Simulation summary

[rev-vdW-DF2//r2SCAN+rVV10] hydroxylated m-HfO2(-111), OH_t = 2.3 nm⁻² and OH_br = 2.3 nm⁻² (t = terminal, br = bridging), reaction Ni(CO)4 → Ni(CO)3* + CO (neutral ligand's displacement), surface cell area 1.31 nm² (remark: not checked against measurements): barrier height referenced to the adsorbed state = 1.02 eV, transition-state energy relative to the separated reactants = 0.48 eV, Ea,rev (from adsorbed products) = 0.50 eV, overall kinetic barrier for reaction and desorption (largest cumulative climb between any state and a later one) = 1.03 eV
[r2SCAN ΔSCF] a-InGaZnO4, metal with a share of the trapped electrons at interstitial H (charge -1; with two electrons trapped on metals) (remark: not checked against measurements; a learned potential made the glass; some sites may ionize in a larger cell; some sites aren't minima in HSE06; most sites include a lasting rearrangement of the glass; most sites are probably less stable than at charge +1): 1σ of the In 3d CLS (N = 68 sites with In as that atom) = 0.27 eV, 1σ of the Zn 2p CLS (N = 24 sites with Zn as that atom) = 0.32 eV
[HSE06 ΔSCF on r2SCAN geometries] sapphire (Al2O3), Hf_{Al}-N_{O} associate, charge 0, atom: Al with 1 N at 1.84 Å and 5 O at 1.87 to 2.01 Å, 1.8 Å from the defect (remark: such values missed their lab check, which had only other elements): Al 2p core-level shift relative to the perfect crystal = -0.62 eV
[DD-PBE0] an O vacancy in amorphous In-La oxide (In:La = 5:1) (remark: a learned potential made the glass; not checked against measurements; only 4 of 12 sites gave a value; in r2SCAN it would probably ionise first at most sites; a larger cell would probably lower r2SCAN's barrier at most sites): σ over sites of the lowest single-hop barrier for vacancy migration, charge 0 = 0.79 eV
[HSE06] N vacancy near the interface of Si3N4 on the polar faces of GaN, amorphous Si3N4 on GaN(000-1) (N face), interface no. 2, 2.2 Å from the interface into the Si3N4, site with 3 Si nearest neighbours (remark: one site in one model; its rebonding leaves an atom further out short of a bond; not converged with the cell's size; this method missed its lab check): effective correlation energy U (negative for negative-U behavior), charge state +1 = 2.28 eV
[rev-vdW-DF2//r2SCAN+rVV10] OH/H2O-terminated GaN(0001) (3:1, one ligand on every top Ga) after HCl adsorption at 5.7 nm⁻², removal of one surface atom as GaCl3(g), surface unit cell of 1.05 nm² (remark: not checked against measurements; a rebuilt layer, which a real surface needn't reach; an upper bound; the polar slab has an unscreened field; the starting surface has a lower form): ΔE_removal at the most favorable site found, with any ligands drawn from the surface = 3.20 eV
[PBEsol on r2SCAN+rVV10 geometries] layered Ruddlesden-Popper perovskite Ca5Sn4O13, Cmc21, zero stress, ideal RP cell axes, a ≤ b (remark: this method missed its lab check): high-frequency dielectric constant along a = 4.23, bb component of the electronic dielectric tensor = 4.23, ε∞ along c = 4.17
[r2SCAN + T-matrix and Boltzmann transport] wurtzite ZnO (P63mc), interstitial Na, charge +1, no free-carrier scattering, 1e20 defects/cm³, averaged over directions (remark: this method missed its lab check on dopants that give free carriers; the defect's scattering is probably a little low): κL reduction at 300 K = 30 %, 300 K thermal resistivity rise due to defects = 9.0 m K/kW
[PBEsol] bare Si(001) slab with the (2×1) reconstruction, band of the rock of AsH2 bonded to Si (one mode per cell) at the reacting site after the step AsH3(g) → AsH2* + H* (at the two atoms of one dimer (bare Si and bare C)), 2.4 nm² supercell (remark: not checked against measurements; the product may have lower forms): per-cell infrared absorption intensity for light polarized normal to the surface = 0.0 km/mol
[PBEsol] monoclinic ZrO2 (P21/c), Sb migration by the interstitial mechanism, path: the lowest for long-range travel within one plane, charge -1 (remark: not checked against measurements): diffusion energy barrier = 1.60 eV
[transition-state theory with Eckart tunneling on PBE0-D3(BJ)//ωB97X-D3(BJ)] the gas-phase ligand exchange Ru(CH2CHCH2)2(cod) + Al(CH3)3 → Ru(CH2CHCH2)(CH3)(cod) + Al(CH2CHCH2)(CH3)2, cod: 1,5-cyclooctadiene (remark: not checked against measurements; part of the path wasn't followed, so the barrier may be higher): log₁₀[k∞(100 °C)/(cm³ molec⁻¹ s⁻¹)] = -31.3, log₁₀[k∞(200 °C)/(cm³ molec⁻¹ s⁻¹)] = -28.1, log₁₀[k∞(300 °C)/(cm³ molec⁻¹ s⁻¹)] = -25.9, log₁₀[k∞(400 °C)/(cm³ molec⁻¹ s⁻¹)] = -24.4
[rev-vdW-DF2] dissociation step *CH2NH2 → *CH2 + *NH2 on the (0001) facet of Ti5Si3 terminated by both Si and Ti (remark: this method missed its lab check; the program warned about an electronic state): transition-state energy relative to the adsorbed reactant = 0.70 eV
[r2SCAN-D4//ωB97X-D3(BJ)] gas-phase reaction In(CH3)Cl2 + HCl → InCl3 + CH4 (remark: the same calculation in ωB97M-V missed its lab check on activation energies): 298 K activation enthalpy for the singlet channel measured from the separated-reactant asymptote = 35.8 kJ/mol
[RPBE on rescaled r2SCAN geometries] Cu (Fm-3m), W-W pair (W on Cu's site), 108-site supercell, 4.42 Å apart, on lattice sites 4.37 Å apart, sharing 2 host neighbours (remark: the same calculation in r2SCAN missed its lab check on indium's pairs in Cu and Ag; the interaction reaches far, so further shells and periodic images may matter): binding energy Eb (positive values indicate an attractive interaction) = 0.204 eV
[r2SCAN+rVV10] SiO2(101) (α-cristobalite, 4.9 single silanols/nm²), band of the C-C stretch of CH3 bonded to C (mixed with the rock of CH3 bonded to C; the lower in wavenumber of 2 such; 3 modes per cell) at the reacting site after the step O-H* + Hf(OEt)4 → O-Hf(OEt)3* + EtOH, 1.6 nm² supercell (remark: such values missed their lab check in r2SCAN+rVV10; the product may have lower forms): mean harmonic wavenumber weighted by IR intensity = 922 cm⁻¹, vibrational wavenumber in the harmonic approximation with hydrogen exchanged for deuterium = 758 cm⁻¹
[LDA] polar orthorhombic (Pca21) HfO2 with La on 6.25% of the cation sites and compensating vacancies on 1.56% of the O sites, (001) film at -3% biaxial strain, one quasi-random Hf30La2O63 cell, uniform polarization reversal with oxygen crossing the cation planes, through Pbcm (remark: the same calculation in r2SCAN+rVV10 missed its lab check; real films switch at far lower fields): intrinsic coercive field from the maximum slope of the switching path, forward = 21.8 MV/cm, homogeneous-switching coercive field from the path's steepest slope, backward = 19.8 MV/cm
[RPBE on rescaled rev-vdW-DF2 geometries] Ga_Si in ScSi(010) (Sc-terminated, site depth 2.1 Å), unit-cell axes c < a < b (remark: the same calculation in rev-vdW-DF2 missed its lab check on pure metals; run without spin, though it may be magnetic): reaction energy of Ga-for-Si substitution by GaH3 gas, with 3/2 H2(g) and solid Si as by-products = -0.85 eV, segregation energy E_seg with respect to the same type of site at a depth of 5.4 Å (negative if this site is favoured) = -0.09 eV
[PBE0-D3(BJ)//ωB97X-D3(BJ)] dissociative electron attachment to gas-phase Fe(CO)3(THF) yielding Fe(CO)3⁻ and tetrahydrofuran, thf: tetrahydrofuran (remark: not checked against measurements; a ground state's spin is unsure): minimum energy thermochemically required for the reaction at 0 K = -0.57 eV
[r2SCAN] amorphous In-Zn oxide (In:Zn = 5:1), In atom (bonded to 5 O; 3.84 Å from the defect) at an O vacancy holding one H (charge +1; as H on metal; the missing O was bonded to 1 In and 2 Zn; nearest metals Zn at 1.8 Å, Zn at 1.9 Å, In at 2.0 Å, In at 3.2 Å and In at 3.7 Å) (remark: not checked against measurements; a learned potential made the glass; without the cell's charged background, about 0.2 eV higher per unit of positive charge; with the core hole its sign may differ): In 1s XPS binding energy shift (initial-state approximation) referenced to the mean of all In sites in the defect-free film = 0.18 eV, In 1s binding energy shift in the initial-state approximation, relative to the same atom without the defect = 0.15 eV
[r2SCAN ΔSCF] rutile TiO2 (P42/mnm), Ir on Ti's site, charge -1, atom: Ti with 6 O at 1.90 to 2.00 Å, 2.9 Å from the defect (remark: such values missed their lab check, which had only other elements; less sure, as charge may have moved towards the hole): Ti 2p core-level shift relative to the perfect crystal = -0.51 eV, ΔEB(Ti 2p) due to final-state effects (vs. the pristine host) = -0.34 eV
[PBEsol ΔSCF on HSE06 geometries] amorphous Al2O3 on (-201) β-Ga2O3, O atom (bonded to 2 Al at 1.78 to 1.83 Å and 1 Ga at 2.17 Å; 2.5 Å from the defect's centre; 0.9 Å into the amorphous Al2O3 from the interface) at an O vacancy (charge 0; 1.0 Å into the amorphous Al2O3 from the interface) in a stack (remark: atoms' shifts narrowly missed their lab check; one small model of the interface; the glass has partly ordered; includes this model's interface dipole): ΔBE of the O 1s level relative to the mean β-Ga2O3 line without the defect = -0.30 eV, initial-state part of the O 1s shift (relative to the mean line inside the β-Ga2O3 without the defect) = -0.61 eV, final-state (screening) part of the O 1s shift (relative to the mean line inside the β-Ga2O3 without the defect) = 0.31 eV
[r2SCAN+rVV10] β-Si3N4 (0001) slab with 6.0 surface NH2 and 6.0 surface NH per square nanometer, etch step (*N)2SiF2 + HBr(g) → (*N)SiBrF2 + *NH (HBr breaking the Si-N back bond; once the site has reacted with 1 HF; the site also has a dative bond to *NH2), surface unit cell of 1.50 nm² (remark: a proton is already shared or passed in the adsorbed state): zero-point correction to the adsorption energy before reaction = 0.15 eV
[r2SCAN on HSE06 geometries] ordered Hf0.5Zr0.5O2 (Pc, #7), La_{Hf}-Si_{Hf} associate, polar orthorhombic phase, Hf and Zr in alternate (001) planes, charge 0, spin 1/2, about C1 symmetry, nucleus: O with 1 O at 2.09 Å, 1 Hf at 2.14 Å and 2 Zr at 2.17 to 2.26 Å, with the most spin (remark: a lower, rearranged state exists): oxygen-17 quadrupole coupling constant (QCC) = -9.39 MHz, Voronoi spin population of the atom = 0.586 electrons
[DD-RSH-CAM] ordered Ga0.75Al0.25P (P-43m, #215), Ag_{Ga}, chemically ordered alloy: nearest-neighbour Ag–P distance, charge state +1 = 2.49 Å, off-centre displacement of the Ag atom at charge +1 = 0.01 Å, nearest-neighbour Ag–P distance, charge state 0 = 2.43 Å, off-centre displacement of the Ag atom at charge 0 = 0.10 Å, nearest-neighbour Ag–P distance, charge state -2 = 2.45 Å, off-centre displacement of the Ag atom at charge -2 = 0.00 Å